Calculated properties

formula & symmetry & method & result & experiment \\
\hline
rhombohedral Ca4FeO5 & R-3m & r²SCAN+U+rVV10 & energy above competing phases 29 meV/atom & - \\
Hf8Pd11 & C2/m & r2SCAN meta-GGA & energy above competing phases 77 meV/atom; states at Fermi level 0.46 per eV per atom & - \\
brownmillerite-type C2A & - & r2SCAN meta-GGA & energy above competing phases -2 meV/atom & - \\
trigonal K3As7 & P-3 & r²SCAN+rVV10 & energy above competing phases -3 meV/atom & - \\
orthorhombic indium monochloride & Pnma & r²SCAN+rVV10 & energy above competing phases 16 meV/atom & - \\
monoclinic Sc2InCl5F2 & C2/m & r²SCAN+rVV10 & energy above competing phases 11 meV/atom & - \\
monoclinic strontium diiodide & C2/m & r²SCAN+rVV10 & energy above competing phases 48 meV/atom & - \\
monoclinic ThCCl & C2/m & r²SCAN+rVV10 & energy above competing phases -73 meV/atom & - \\
Sc2Pb & P4/nmm & r2SCAN meta-GGA & energy above competing phases 10 meV/atom; states at Fermi level 0.51 per eV per atom & - \\
CuCoSe2Br4 & Fdd2 & r²SCAN+rVV10 & energy above competing phases 72 meV/atom & - \\
HgSe & R-3 & r2SCAN meta-GGA & energy above competing phases 64 meV/atom; cohesive energy 1.69 eV/atom & HgSe (F-43m): cohesive energy = 80 kcal/mol \\
monoclinic YTeI & C2/m & r²SCAN+D4 & energy above competing phases 28 meV/atom & - \\
tetragonal RbCaSb & P4/nmm & r²SCAN+rVV10 & energy above competing phases -85 meV/atom & - \\